Computed values

ZrTiCo2 (Fm-3m)
functional: DFT (PBE)
volumetric mass density: 7.18 g/cm3
signed distance to the hull of all other phases (positive above): 50 meV atom⁻¹
cohesive energy Ec: 5.70 eV per atom
density of states at the Fermi level: 0.82 per eV per atom